Mo(110), with half a layer of O in threefold hollows (2×1), surface Mo atom (bonded to H, O and 10 Mo; 1.2 Å below the adsorbate-free surface's top heavy atom) beside reacted CF3COOH (split into C2F3O2 (on Mo) and H (on Mo)), coverage 0.89 per nm² by RPBE ΔSCF on r2SCAN+rVV10 geometries (remark: its lab check passed, but had no case like this; other products may be lower) => core-level Mo 3d5/2 binding energy (from the Fermi level, calibrated to one measured line) 228.06 eV, core-level Mo 3d5/2 binding-energy shift (relative to the substrate's own line) 0.16 eV